First-principles data

## the reaction CH3Cl* → CH3* + Cl* on Si-terminated hexagonal MoSi2(10-11)
harmonic transition-state theory on RPBE//rev-vdW-DF2 results
log10 of the backward rate constant in s⁻¹ (300 °C, per site at unit coverages): -10.9
log10 of the reaction probability per collision from the gas (300 °C): -14.4

## bare α-Al2O3(0001), etch step *AlF + HF(g) → *AlF-F + H (on 1 O) (HF splitting its H-F bond; once the site has reacted with 1 HF), 1.37 nm² cell
transition-state theory on rev-vdW-DF2//r2SCAN+rVV10 results
remark: not checked against measurements; a barrierless path may exist
log10 of the rate of crossing the barrier in s⁻¹ (from the gas at 1 Torr, per free site, 250 °C): 2.6
log10 of the rate of crossing the barrier in s⁻¹ (from the gas at 1 Torr, per free site, 600 °C): 2.3
log10 of the rate constant of crossing the barrier in s⁻¹ (from the adsorbed state, 25 °C): 2.8
log10 of the rate constant of crossing the barrier in s⁻¹ (from the adsorbed state, 250 °C): 6.6
log10 of the rate constant of crossing the barrier in s⁻¹ (from the adsorbed state, 600 °C): 8.6

## rock salt GaN with Zn on 2.08% of the cation sites and O on 2.08% of the anion sites, stress-free, one quasi-random Ga47ZnN47O cell
DFT (LDA) results
remark: the same calculation in r2SCAN+rVV10 missed its lab check
energy relative to the wurtzite phase: 860.0 meV per formula unit

## InGaZnO4 (amorphous), O atom (neighbours Zn at 2.09 Å (which has 3 O), In at 2.10 Å (6 O), In at 2.25 Å (5 O), In at 2.33 Å (6 O); 2.57 Å from the defect) at an O vacancy (charge 0; the missing O was bonded to 1 In, 1 Ga and 2 Zn; nearest metals Zn at 1.5 Å, Ga at 2.0 Å, Zn at 2.3 Å, In at 2.9 Å and Ga at 3.3 Å)
r2SCAN with half a core hole results
remark: such values missed their lab check; a learned potential made the glass
shift of the onset of the O K-edge absorption (relative to the same atom without the defect): 0.02 eV
shift of the centroid of the O K-edge absorption (relative to the same atom without the defect): -0.31 eV

## bare Cu(111), HfCl4 adsorbed on a full inhibitor layer of pyridine (bound by pyridine → C5H4N* + ½ H2; 4.7 per nm²), 1.48 nm² cell
rev-vdW-DF2//r2SCAN+rVV10 results
remark: not checked against measurements
molecular adsorption energy (negative if bound): -0.34 eV

## amorphous indium zinc oxide with an atomic In:Zn ratio of 1:3, O atom (bonded to 1 In and 3 Zn; 2.80 Å from the defect) at interstitial H (charge -1; as H on metal; nearest metals Zn at 1.7 Å, Zn at 1.7 Å, Zn at 2.6 Å, In at 3.0 Å and Zn at 3.1 Å)
DFT (r2SCAN) results
remark: such values missed their lab check; a learned potential made the glass; usually not the lowest form at this charge; includes a lasting rearrangement of the glass
quadrupole coupling C_Q of ¹⁷O: 2.67 MHz
field-gradient asymmetry η: 0.27

## zinc-blende SiGe, Sn replacing Ge, an ordered alloy, charge 0, atom: Si with 3 Ge at 2.39 Å and 1 Sn at 2.54 Å, 2.5 Å from the defect
r2SCAN ΔSCF results
remark: such values missed their lab check; metastable, as the same atoms form a lower defect; one k-point can split like atoms by about 0.3 eV; the frozen core may make Si's shifts 10 to 20% too large
core-level Si 2p binding-energy shift (relative to the perfect crystal): -0.17 eV
initial-state part of the Si 2p shift (relative to the perfect crystal): -0.16 eV
final-state (screening) part of the Si 2p shift (relative to the perfect crystal): -0.01 eV

## mono-Br-terminated Si(100)-(2×1) (one Br bonded to each dimer atom), etch step (*Si)2(*SiBr)SiBr + Br(g) → (*Si)2SiBr2 + *SiBr• (Br• breaking the Si-Si dimer bond), 1.18 nm² cell
HSE06-D3(BJ)//r2SCAN+rVV10 results
remark: not checked against measurements; without the halogen atom's spin-orbit coupling
adsorption energy before reaction (negative if bound): -0.30 eV

## hydroxylated α-cristobalite SiO2(101) surface with a single-silanol density of 4.9 OH/nm², etch step (*CH2)2(*O)SiF + HF(g) + HF(g) → (*CH2)(*O)SiF2 + *CH3 + HF(g) (HF breaking the Si-C back bond, with a second HF as the proton's relay; CH2 in place of two of the site's O neighbours), 1.63 nm² cell
ωB97M-V//r2SCAN+rVV10 with a CCSD(T) cluster correction results
remark: r2SCAN+rVV10 missed its lab check on barriers
activation barrier (from the adsorbed state): 2.87 eV
transition-state energy (relative to the separated reactants): 1.82 eV
reverse barrier (from the adsorbed products): 3.18 eV

## an extra Na atom in organosilicate glass (SiCOH) with two methyl groups to three Si, charge 0, mean over cells
r2SCAN+rVV10 on r2SCAN geometries results
remark: not checked against measurements; the glass is a bond-switching model; charge or spin leaves the guest in some cells
barrier to migrate 10 Å from its lowest site: 0.42 eV

## slab model of the orthorhombic Pca21 ZrO2 (111) surface (free-standing, 5 cation layers), polar axis c, with 6 H2O taken up on each face per 46 Å² cell
r2SCAN on r2SCAN+rVV10 geometries results
remark: the same calculation in r2SCAN+rVV10 missed its lab check; includes the effect of the field from its faces' net charge
energy change from the bare film (per H2O taken up, negative if favorable): -0.954 eV

## alpha-Si3N4 [P31c], Au replacing Si, on the 6c site with 4 N neighbours at a mean 1.74 Å
G₀W₀@r2SCAN + r2SCAN relaxation energies results
remark: spin-orbit coupling matters here, and is left out; less sure for a partly filled d or f shell; the host's gap may be too narrow; not converged with the cell's size; not checked against measurements
transition level above valence band (+1/0): 0.94 eV